[r2SCAN+SOC] TaVMoRu (space group P4mm): DOS near EF (about ±0.2 eV) = 0.373 states/eV per atom, ⟨vF⟩ = 3.875 10⁵ m/s
[DFT (LDA)] orthorhombic ordered Sc0.5Al0.5N (space group Cmmm, orthorhombic) (remark: doubtful: the cell and its end members may not have kept one structure): ΔH_mix relative to AlN (P42/mnm) and ScN (P42/mnm) = 91.94 meV/atom